TiHf2NbO8 (Pmmm), +2.4% biaxial strain in the (100) plane, other dimensions held | PBEsol (remark: doubtful) | density of states within about 0.4 eV of the Fermi energy 0.280 states/eV per atom | spin polarisation near the Fermi level 25.84 % | strain energy 18.75 meV per atom
Pb2TiSnO6 (I4mm), +1% uniaxial strain along [100] | PBEsol | V/N 13.0 Å^3/atom